Computed values

Within DFT-r2SCAN, the (100) surface plane of tetragonal SnPd$_6$Te$_2$ (space group I4mm, No. 107) (8.0 Å thick film) is found to have a surface energy of 0.94 J/m2. orthorhombic CuCo$_3$ (space group Pmmn, No. 59) was studied in SevenNet-0 (machine-learned potential), where its elastic Debye temperature equals 376.5 K. Within HSE03, the (001) surface plane of monoclinic SrTeO$_4$ (strontium tellurate) (space group C2/c, No. 15) (8.2 Å thick film) is found to have a calculated band gap of 2.61 eV. Zinc incorporated on the cadmium sublattice (Zn$_\text{Cd}$) in tetragonal ordered Cd$_{0.25}$Hg$_{0.75}$Se (space group I$\bar{4}$2m, No. 121) (1 out of 4) was studied in N12, where its substitution energy equals -0.11 eV. Within r2SCAN-L, the (0001) surface plane of hexagonal Ag$_3$Pd (space group P6$_3$/mmc, No. 194) (11.6 Å thick film) (remark: doubtful: it includes the strain energy of another functional's geometry) is found to have a surface energy of 0.92 J/m2. The (11$\bar{2}$0) surface plane of rhombohedral CsHSe (space group R3m, No. 160) (16.8 Å thick film) was studied in DFT-HSE06, where its ionization potential equals 4.98 eV. Within DFT-r2SCAN, the (11$\bar{2}$0) surface plane of rhombohedral ordered PbS$_{0.2}$Te$_{0.8}$ (space group R$\bar{3}$m, No. 166) (4.5 Å thick film) is found to have a surface energy of 0.21 J/m2. Within DFT-PBEsol, the (100) surface plane of orthorhombic Zn$_3$S$_2$Te (space group Imm2, No. 44) (9.9 Å thick film) is found to have an ionization potential of 5.68 eV.